With rev-vdW-DF2, we obtain for a sheet of GaSeF (Pnnm) (1 layer) an electron affinity (EA) of 4.81 eV.

With DFT-HSE06, we obtain for a neutral missing N atom (V_N) (next to 2 In, 3 Sc and 1 Y) in InN4Sc2Y (P2/m, #10) (32-atom supercell) a calculated width of the largest electronic gap close to EF of 1.094 eV and a calculated E_LUMO − E_HOMO of 0.000 eV.

Calculations on HfTa2Pt2S10 (P-1) with r2SCAN+D3(BJ) yield a N(E) within ~0.4 eV of EF of 0.285 states/eV per atom.

Calculations on Al incorporated on the Mg sublattice (Al_Mg) in Ca5Mg (P-6m2, #187) (on 1 of 4 sublattice sites) with DFT-PBEsol yield a doped-site bond distance d_avg, averaged over the 12 nearest neighbours of 3.573 Å and a relative change in mean atomic volume of -0.234 %.

With DFT-r2SCAN, we obtain for Ta incorporated on the Mg sublattice (Ta_Mg) in MgO4V2 (I41/amd, #141) (on 1 of 4 sublattice sites) (remark: not the ground state) a spin polarization near the Fermi level of 96.92 %, a net μ_spin per cell of 19 μ_B and a largest on-site spin moment of 1.994 μ_B.

With MS1, we obtain for a neutral Ca-on-Au antisite (Ca_Au) (next to 12 Au) in Au7Ca (Fm-3m, #225) (32-atom supercell) a N(E) within ~0.4 eV of EF of 0.332 states/eV per atom.

With SOGGA, we obtain for a neutral In interstitial (In_i) in Ba3Ge2In4 (C2/m, #12) (27-atom supercell) a N(E) within ~0.4 eV of EF of 0.440 states/eV per atom.

With DFT-HSE06, we obtain for the (10-11) surface of Y4Pd2Ag (R-3m) (12.6 Å film) a calculated bandgap of 0.00 eV.

Calculations on F incorporated on the N sublattice (F_N) in copper(I) tetracyanoborate (CuBC4N4) (P-43m, #215) (on 1 of 16 sublattice sites) with DFT (LDA) yield a calculated width of the largest electronic gap close to EF of 1.231 eV and a calculated E_LUMO − E_HOMO of 1.048 eV.

Calculations on HgO3Pb(11-20) (R-3, #148) (film thickness 11.6 Å) with DFT-r2SCAN yield an electron affinity (EA) of 6.43 eV.

With HISS, we obtain for Se incorporated on the Mo sublattice (Se_Mo) in 3R-molybdenum disulfide (R3m, #160) (on 1 of 12 sublattice sites) a calculated width of the largest electronic gap close to EF of 0.645 eV and a calculated E_LUMO − E_HOMO of 0.645 eV.

With DFT-PBEsol, we obtain for Se substituting for S in Mg2CuGaS4 (I-42m) (1 in 16) a substitution energy E_sub of 0.43 eV.

Calculations on PbSe2Sn(001) (P4/nmm, #129) (film thickness 12.1 Å) with DFT-PBEsol yield a surface formation energy of 0.22 J/m².

With OFR2, we obtain for a neutral missing O atom (V_O) in OY3Zr (Pm-3m, #221) (40-atom supercell) a N(E) within ~0.4 eV of EF of 1.211 states/eV per atom.

Calculations on Ag substituting for Cu (site 2 of 3) in SrCa2Cu9 (C2/m) (1 in 27) with DFT-r2SCAN yield a cell length a of 9.099 Å, a lattice constant b of 5.251 Å, a unit cell dimension c of 8.847 Å, a doped-site bond distance d_avg, averaged over the 6 nearest neighbours of 2.621 Å and a relative change in mean atomic volume of 1.293 %.

With OFR2, we obtain for Au incorporated on the Ni sublattice (Au_Ni) in Al2NiTi (P3m1, #156) (on 1 of 9 sublattice sites) a N(E) within ~0.4 eV of EF of 0.697 states/eV per atom.

With DFT (LDA), we obtain for Pb2SeSn2Te3 (R-3m, #166) (remark: doubtful: the gap is so narrow that the bands may be crossed or inverted) a calculated minimum direct band gap of 0.102 eV.

Calculations on CuMg11Y (C2/m, #12) with DFT-PBEsol yield a N(E) within ~0.4 eV of EF of 0.451 states/eV per atom, a Hill-averaged shear modulus GH of 26.82 GPa, a Young's modulus E in the Hill approximation of 66.72 GPa and a Poisson's ratio from the Hill-averaged bulk and shear moduli of 0.244.

Calculations on Co2La3N3Si2 (I4/mmm, #139) with PET-OMat-S (machine-learned potential) yield a softest optical mode frequency at q = 0 (negative if unstable) of 77.98 1/cm.

With DFT-HSE06, we obtain for Fe incorporated on the Mn sublattice (Fe_Mn) in L10 manganese aluminum (on 1 of 16 sublattice sites) (remark: doubtful) a net μ_spin per cell of 57.18 μ_B.

With DFT-PBEsol, we obtain for Ba2O8Zr3 (C2/m, #12) a bulk modulus of 109 GPa.

With LDA (VWN), we obtain for W substituting for Ti (14-fold site) in Ti3MnRh2 (P4/mmm) (1 in 12) a N(E) within ~0.4 eV of EF of 0.945 states/eV per atom.

Calculations on Sb incorporated on the Po sublattice (Sb_Po) (site 2 of 2) in Cs3PoSe (P-6, #174) (on 1 of 6 sublattice sites) with TASK (remark: doubtful: the run may have ended in a false, metastable or unconverged electronic or spin state) yield a calculated width of the largest electronic gap close to EF of 1.021 eV and a calculated E_LUMO − E_HOMO of 0.000 eV.

Calculations on O5Ti4 (I4/m, #87) with DFT-r2SCAN yield a cell length a of 6.596 Å and a unit cell dimension c of 4.143 Å. In the lab, it shows a = 6.594 Å (ordered tetragonal superstructure, long annealed at 700 and 400 C).

Calculations on Al5Co6Ti (Cmmm, #65) with DFT-PBEsol yield a Debye temperature derived from elastic moduli of 568.7 K.

Calculations on the (110) surface of NbAu4 (I4/m) (9.0 Å film) with DFT-PBEsol yield an electron work function of 5.18 eV.

With DFT-HSE06, we obtain for Au incorporated on the Ag sublattice (Au_Ag) (next to 4 Ag and 8 Pd) in Ag3CuPd4 (C2/m, #12) (on 1 of 12 sublattice sites) a N(E) within ~0.4 eV of EF of 0.316 states/eV per atom.

With DFT-PBEsol, we obtain for Mg substituting for Ga (next to 1 P and 3 Sb) in InGa3P3Sb (P3m1) (1 in 12) (remark: doubtful: the moment doesn't fit the electron count, so bands are partly filled on this k-mesh) a net μ_spin per cell of 0.655 μ_B and a largest on-site spin moment of 0.083 μ_B.

With DFT-PBEsol, we obtain for the (10-10) surface of TiNbMo4Ru2 (R-3m) (6.4 Å film) a N(E) within ~0.2 eV of EF of 1.037 states/eV per atom.

With HSEsol, we obtain for In incorporated on the Ag sublattice (In_Ag) (6-fold site) in Ag5Y (F-43m, #216) (on 1 of 20 sublattice sites) a N(E) within ~0.4 eV of EF of 0.397 states/eV per atom.

Calculations on the (010) surface of Mn2GeO4 (Pbam) (13.9 Å film) with DFT-HSE06 (remark: not the ground state) yield a calculated bandgap of 1.92 eV.

Calculations on a thin (11-20)-oriented layer of Fe2LaSi (thickness t ≈ 8 Å (ordered-cell indices), Os substitution at the outermost Fe sites) with MS1 yield an electron work function of 3.64 eV.